Calculated properties

DFT (PBEsol) predicts that ScMn2Ge4 (space group I4/mmm, No. 139) (remark: without LO-TO splitting) has a top zone-centre optical mode of 267 cm^-1.

DFT (PBEsol) predicts that MnNi14Sn (space group P4/mmm, No. 123) (remark: without LO-TO splitting) has a top zone-centre optical mode of 311 cm^-1.